Calculated properties

PbTaO<sub>4</sub> (space group P2/c) was studied in r2SCAN+rVV10, where its density equals 9.37 g/cm³, its energy above the lowest-energy combination of other phases equals 80 meV per atom and its cohesive energy per atom equals 6.09 eV atom⁻¹.

RbSnBr<sub>3</sub> (rubidium tin tribromide) (space group Pnma) was studied in r2SCAN+rVV10, where its density equals 4.12 g/cm³, its energy above the lowest-energy combination of other phases equals 23 meV per atom and its cohesive energy per atom equals 3.06 eV atom⁻¹.

CsRb<sub>2</sub>P (space group P6<sub>3</sub>mc) was studied in r2SCAN+rVV10, where its density equals 3.39 g/cm³, its energy above the lowest-energy combination of other phases equals 3 meV per atom and its cohesive energy per atom equals 1.81 eV atom⁻¹.

Within DFT-r2SCAN, Gd<sub>3</sub>CuO<sub>6</sub> (space group C2/m) is found to have a density of 7.36 g/cm³, an energy above the lowest-energy combination of other phases of 54 meV per atom and a cohesive energy per atom of 6.23 eV atom⁻¹.

Within DFT-PBE, RbMgP (space group P4/nmm) is found to have a density of 2.84 g/cm³, an energy above the lowest-energy combination of other phases of -125 meV per atom and a cohesive energy per atom of 2.55 eV atom⁻¹.

ThOs<sub>2</sub>Si<sub>2</sub> (space group I4/mmm) (no spin) was studied in DFT-r2SCAN, where its density equals 12.75 g/cm³, its cohesive energy per atom equals 7.13 eV atom⁻¹ and its D(E<sub>F</sub>) equals 0.492 per eV per atom.

Sr<sub>2</sub>Ag<sub>2</sub>NiO<sub>2</sub>Se<sub>2</sub> (space group I4/mmm) was studied in DFT-r2SCAN, where its density equals 6.52 g/cm³, its energy above the lowest-energy combination of other phases equals 22 meV per atom and its cohesive energy per atom equals 4.24 eV atom⁻¹.

Within DFT-r2SCAN, U<sub>2</sub>Ti<sub>3</sub>Si<sub>4</sub> (space group P2<sub>1</sub>/c) is found to have a density of 7.64 g/cm³, an energy above the lowest-energy combination of other phases of -16 meV per atom, a cohesive energy per atom of 5.50 eV atom⁻¹ and a D(E<sub>F</sub>) of 0.81 per eV per atom.

Within DFT-r2SCAN, K<sub>4</sub>(CO<sub>3</sub>)(O<sub>2</sub>) (space group P-1) is found to have a density of 2.30 g/cm³ and a cohesive energy per atom of 4.11 eV atom⁻¹.

Within r2SCAN+U, BaCrCl4 (space group I4/mcm) is found to have a density of 3.19 g/cm³ and an energy above the lowest-energy combination of other phases of 30 meV per atom.

Measurements on NaTaO3 (Pnma) find a density of 7.119 g/cm³ (perovskite type, X-ray cell volume). Within DFT-r2SCAN, orthorhombic perovskite sodium metatantalate (space group Pnma) is found to have a density of 7.15 g/cm³, an energy above the lowest-energy combination of other phases of -57 meV per atom and a cohesive energy per atom of 6.41 eV atom⁻¹.

CsBaF3 (space group Cmcm) was studied in DFT-r2SCAN, where its density equals 4.49 g/cm³, its energy above the lowest-energy combination of other phases equals 82 meV per atom and its cohesive energy per atom equals 4.64 eV atom⁻¹.

Ta<sub>2</sub>Co (space group I4/mcm) was studied in DFT-r2SCAN, where its density equals 15.23 g/cm³, its energy above the lowest-energy combination of other phases equals -39 meV per atom, its cohesive energy per atom equals 7.06 eV atom⁻¹ and its D(E<sub>F</sub>) equals 0.80 per eV per atom.

Within DFT-r2SCAN, Ba2Mn2SnAs4 (space group P-4m2) is found to have a density of 5.65 g/cm³, an energy above the lowest-energy combination of other phases of 43 meV per atom and a cohesive energy per atom of 3.66 eV atom⁻¹.

Within r2SCAN+rVV10, Mg5Al2Po3Se5 (space group Cm) is found to have a density of 4.44 g/cm³ and a cohesive energy per atom of 3.47 eV atom⁻¹.

Ti<sub>5</sub>In (space group Cmmm) was studied in DFT-r2SCAN, where its density equals 5.44 g/cm³ and its D(E<sub>F</sub>) equals 0.70 per eV per atom.

CsFeWO5 (space group C2221) was studied in DFT-PBE, where its density equals 3.88 g/cm³, its energy above the lowest-energy combination of other phases equals -13 meV per atom and its cohesive energy per atom equals 5.63 eV atom⁻¹.

Within r2SCAN+rVV10, Cs<sub>2</sub>Tl<sub>4</sub>SbF<sub>9</sub> (space group P1) is found to have a density of 6.86 g/cm³, an energy above the lowest-energy combination of other phases of 34 meV per atom and a cohesive energy per atom of 3.71 eV atom⁻¹.

Within DFT-r2SCAN, GdZn<sub>3</sub>P<sub>3</sub> (space group P6<sub>3</sub>/mmc) is found to have a density of 5.43 g/cm³, an energy above the lowest-energy combination of other phases of -27 meV per atom and a cohesive energy per atom of 3.39 eV atom⁻¹.

Within DFT-r2SCAN, LuRuB<sub>2</sub> (space group Pnma) is found to have a density of 10.42 g/cm³, an energy above the lowest-energy combination of other phases of -13 meV per atom, a cohesive energy per atom of 6.46 eV atom⁻¹ and a D(E<sub>F</sub>) of 0.58 per eV per atom.

Sb<sub>2</sub>(NH<sub>3</sub>)NHCl<sub>12</sub> (space group P1) was studied in r2SCAN+D3, where its density equals 2.57 g/cm³.

Within DFT-PBEsol, LiCrPb<sub>6</sub>S<sub>2</sub> (space group Cm) is found to have a density of 9.37 g/cm³ and a D(E<sub>F</sub>) of 0.38 per eV per atom.

Experiment gives RbI (Fm-3m) a density of 3.55 g/cm³ (cubic, 298 K) and a cohesive energy of 2.7 eV per atom. rocksalt rubidium iodide (space group Fm-3m) was studied in r2SCAN+rVV10, where its density equals 3.62 g/cm³, its energy above the lowest-energy combination of other phases equals -283 meV per atom and its cohesive energy per atom equals 2.85 eV atom⁻¹.

MnCoPdAl (space group F-43m) was studied in DFT-r2SCAN, where its density equals 7.80 g/cm³, its cohesive energy per atom equals 4.45 eV atom⁻¹ and its D(E<sub>F</sub>) equals 0.226 per eV per atom.